DFT results

Task: estimate the DFT-r2SCAN result for Heusler Co₂SnV.
Answer: volume dependence of the magnetic moment, ∂ln m/∂ln V 0.25 and incompressibility K 191 GPa

Task: estimate the DFT-r2SCAN result for Pt2NiGa [I4/mmm].
Answer: volume dependence of the magnetic moment, ∂ln m/∂ln V 2.08 and incompressibility K 214 GPa

Q: What does DFT-r2SCAN give for AlHfInTi [P4mm]?
A: The volume dependence of the magnetic moment, ∂ln m/∂ln V is 20.7 and the incompressibility K is 106 GPa.

Q: What does DFT-r2SCAN give for Co₃Fe [P4/nmm]?
A: The volume dependence of the magnetic moment, ∂ln m/∂ln V is 0.41 and the incompressibility K is 202 GPa.

Task: estimate the DFT-r2SCAN result for AlCo₃V₂ [Cmmm].
Answer: volume dependence of the magnetic moment, ∂ln m/∂ln V 0.75 and incompressibility K 202 GPa

Q: What does DFT-r2SCAN give for CCo₂Sc₂Sn₂ [C2/m]?
A: The volume dependence of the magnetic moment, ∂ln m/∂ln V is 4.98 and the incompressibility K is 96.9 GPa.

Q: What does DFT-r2SCAN give for Ho₃O₇Re [C222₁] (remark: 4f moments left out)?
A: The volume dependence of the magnetic moment, ∂ln m/∂ln V is 0.14 and the incompressibility K is 158 GPa.

Q: What does DFT-r2SCAN give for FeGeIrRu [F-43m]?
A: The volume dependence of the magnetic moment, ∂ln m/∂ln V is 0.39 and the incompressibility K is 244 GPa.

Q: What does DFT-r2SCAN give for FeMgRh [P4/nmm]?
A: The volume dependence of the magnetic moment, ∂ln m/∂ln V is 0.30 and the incompressibility K is 86.5 GPa.

Task: estimate the DFT-r2SCAN result for Ce3Sn5 [Cmcm].
Answer: volume dependence of the magnetic moment, ∂ln m/∂ln V 0.59 and incompressibility K 56.4 GPa

Q: What does DFT-r2SCAN give for CrSiZr [Pnma]?
A: The volume dependence of the magnetic moment, ∂ln m/∂ln V is 1.46 and the incompressibility K is 124 GPa.

Task: estimate the DFT-r2SCAN result for Ge₂MnTi₂ [P4/mbm].
Answer: volume dependence of the magnetic moment, ∂ln m/∂ln V 1.26 and incompressibility K 122 GPa

Task: estimate the DFT-r2SCAN result for Ag7InF12 [R-3].
Answer: volume dependence of the magnetic moment, ∂ln m/∂ln V -0.04 and incompressibility K 40.3 GPa

Q: What does DFT-r2SCAN give for manganese metal [P4₁32]?
A: The volume dependence of the magnetic moment, ∂ln m/∂ln V is 0.81 and the incompressibility K is 68.4 GPa.
Experimentally, Mn (I-43m) has a bulk modulus of 119 GPa (298 K).

Task: estimate the DFT-r2SCAN result for Zr2MnGe2 [C2/m].
Answer: volume dependence of the magnetic moment, ∂ln m/∂ln V 1.13 and incompressibility K 124 GPa

Q: What does DFT-r2SCAN give for Fe₃Ga₂ [R-3m]?
A: The volume dependence of the magnetic moment, ∂ln m/∂ln V is 0.83 and the incompressibility K is 118 GPa.

Task: estimate the DFT-r2SCAN result for Cr₅V₃ [Cmmm].
Answer: volume dependence of the magnetic moment, ∂ln m/∂ln V 2.88 and incompressibility K 122 GPa

Task: estimate the DFT-r2SCAN result for CoHf₃Ru₂ [P4/mmm].
Answer: volume dependence of the magnetic moment, ∂ln m/∂ln V 1.81 and incompressibility K 185 GPa

Task: estimate the DFT-r2SCAN result for Co₄GaY₄ [C2/m].
Answer: volume dependence of the magnetic moment, ∂ln m/∂ln V 1.61 and incompressibility K 78.1 GPa

Q: What does DFT-r2SCAN give for Ni2Ru [C2/m]?
A: The volume dependence of the magnetic moment, ∂ln m/∂ln V is 3.79 and the incompressibility K is 243 GPa.

Q: What does DFT-r2SCAN give for CoGe₃Zr₄ [Pm]?
A: The volume dependence of the magnetic moment, ∂ln m/∂ln V is 1.86 and the incompressibility K is 133 GPa.

Q: What does r2SCAN+U give for Ti5NbO12 [C2/m]?
A: The volume dependence of the magnetic moment, ∂ln m/∂ln V is 1.98 and the incompressibility K is 219 GPa.

Q: What does DFT-r2SCAN give for Ba₂GaZn [P2₁/m]?
A: The volume dependence of the magnetic moment, ∂ln m/∂ln V is 4.41 and the incompressibility K is 24.6 GPa.

Task: estimate the DFT-r2SCAN result for Fe₃Zn [Cmmm].
Answer: volume dependence of the magnetic moment, ∂ln m/∂ln V 0.50 and incompressibility K 154 GPa